crystal	space group	system	functional	remark	result
Ga2BAs3	P3m1, no. 156	+3.6% biaxial strain in the (10-10) plane, other dimensions held	DFT-PBE	-	avg. NN distance rNN 2.323 Å; shortest As–X distance (X in the first shell) 2.123 Å; largest As–ligand distance in the first coordination shell 2.583 Å
ordered AlP0.5As0.5	Cm, no. 8	on the lattice of Ga2PAs	DFT-PBEsol	-	avg. NN distance rNN 2.380 Å; average of the 4 shortest interatomic distances from the Al site 2.402 Å
CdTe5	Pmna, no. 53	+1% uniaxial strain along [010], other dimensions held	PBE+D3(BJ)	-	avg. NN distance rNN 3.018 Å; shortest Cd–X distance (X in the first shell) 3.085 Å; largest Cd–ligand distance in the first coordination shell 3.089 Å
ordered In0.5Al0.5N	P3m1, no. 156	+4.5% biaxial strain in the (0001) plane, other dimensions held	DFT-PBEsol	-	avg. NN distance rNN 2.016 Å; shortest In–X distance (X in the first shell) 2.145 Å; largest In–ligand distance in the first coordination shell 2.241 Å
ScCu2AlO4	C2/m, no. 12	+1.5% biaxial strain in the (001) plane, other dimensions held	DFT-PBEsol	-	avg. NN distance rNN 1.896 Å; shortest Al–X distance (X in the first shell) 1.914 Å; largest Al–ligand distance in the first coordination shell 1.988 Å
VSnS4	P2/m, no. 10	+3% biaxial strain in the (100) plane, other dimensions held	PBE+D3(BJ)	-	avg. NN distance rNN 2.434 Å; shortest V–X distance (X in the first shell) 2.390 Å; largest V–ligand distance in the first coordination shell 2.423 Å
V2WMo2C5	R-3m, no. 166	on the lattice of V2WNb2C5	DFT-PBEsol	-	avg. NN distance rNN 2.135 Å; average of the 6 shortest interatomic distances from the Mo site 2.184 Å
RuIr2NbO8	Cmm2, no. 35	+1.6% uniaxial strain along [001], other dimensions held	DFT-PBE	-	avg. NN distance rNN 2.005 Å; shortest Ru–X distance (X in the first shell) 1.993 Å; largest Ru–ligand distance in the first coordination shell 2.031 Å
TiSnS4	-	freestanding sheet, +1.5% biaxial strain in its plane	DFT-PBE	-	avg. NN distance rNN 2.497 Å; thickness between the outermost atoms 2.855 Å; shortest S–X distance (X in the first shell) 2.463 Å; largest S–ligand distance in the first coordination shell 2.644 Å
Mg2PBr	P-6m2	+1.5% shear strain between [1-100] and [11-20]	DFT-PBEsol	-	avg. NN distance rNN 2.641 Å; shortest Mg–X distance (X in the first shell) 2.638 Å; largest Mg–ligand distance in the first coordination shell 2.665 Å
PbZnSe2	-	freestanding sheet, +3% biaxial strain in its plane	DFT-PBE	-	avg. NN distance rNN 2.652 Å; thickness between the outermost atoms 4.913 Å; shortest Se–X distance (X in the first shell) 2.462 Å; largest Se–ligand distance in the first coordination shell 2.842 Å
VCl3	-	freestanding sheet	DFT-PBE	not the ground state	avg. NN distance rNN 2.390 Å; thickness between the outermost atoms 2.740 Å; lattice constant a 6.111 Å; average of the 6 shortest interatomic distances from the V site 2.390 Å
Zr6CN5	P2/m, no. 10	+3.6% uniaxial strain along [100], other dimensions held	DFT-r2SCAN	-	avg. NN distance rNN 2.309 Å; shortest N–X distance (X in the first shell) 2.294 Å; largest N–ligand distance in the first coordination shell 2.404 Å
LiNiGa2	Fm-3m, no. 225	on the lattice of LiPtGa2	DFT-PBE	-	avg. NN distance rNN 2.677 Å; average of the 8 shortest interatomic distances from the Ni site 2.677 Å
HfTe2	-	freestanding sheet, +3% biaxial strain in its plane	DFT-PBE	-	avg. NN distance rNN 2.924 Å; thickness between the outermost atoms 3.427 Å; shortest Hf–X distance (X in the first shell) 2.924 Å; largest Hf–ligand distance in the first coordination shell 2.924 Å
Rb3CsCl3I	Pm-3m	+2% uniaxial strain along [110], other dimensions held	DFT-PBE	-	avg. NN distance rNN 3.520 Å; shortest Cl–X distance (X in the first shell) 3.520 Å; largest Cl–ligand distance in the first coordination shell 3.555 Å
Sc2SeTe2	-	sheet	DFT-PBEsol	-	avg. NN distance rNN 2.765 Å; thickness between the outermost atoms 6.653 Å; lattice constant a 4.003 Å; average of the 6 shortest interatomic distances from the Sc site 2.858 Å
SrSbBr	Fdd2, no. 43	on the lattice of BaSbBr	DFT-PBEsol	-	avg. NN distance rNN 3.070 Å; average of the 8 shortest interatomic distances from the Sr site 3.479 Å
WSe3	P-421m	+1.6% biaxial strain in the (001) plane, other dimensions held	PBE+D3(BJ)	-	avg. NN distance rNN 2.310 Å; shortest W–X distance (X in the first shell) 2.267 Å; largest W–ligand distance in the first coordination shell 2.438 Å
SnPtS4	Imma	+4.5% shear strain between [100] and [010]	DFT-PBEsol	-	avg. NN distance rNN 2.408 Å; shortest Sn–X distance (X in the first shell) 2.552 Å; largest Sn–ligand distance in the first coordination shell 2.592 Å
B2NAs	Cmm2, no. 35	on the lattice of B2NP	r2SCAN+D3(BJ)	-	avg. NN distance rNN 1.542 Å; average of the 3 shortest interatomic distances from the As site 1.834 Å
Ta3VO10	Amm2	+3% shear strain between [001] and [100]	DFT-PBEsol	-	avg. NN distance rNN 1.821 Å; largest O–ligand distance in the first coordination shell 1.992 Å
ordered AlAs0.5Sb0.5	R3m, no. 160	+1.2% shear strain between [0001] and [1-100]	DFT-PBEsol	-	avg. NN distance rNN 2.517 Å; shortest As–X distance (X in the first shell) 2.466 Å; largest As–ligand distance in the first coordination shell 2.532 Å
ScSi2NbO8	I-4m2, no. 119	+3.6% biaxial strain in the (001) plane, other dimensions held	DFT-PBE	-	avg. NN distance rNN 1.753 Å; shortest Nb–X distance (X in the first shell) 2.152 Å; largest Nb–ligand distance in the first coordination shell 2.188 Å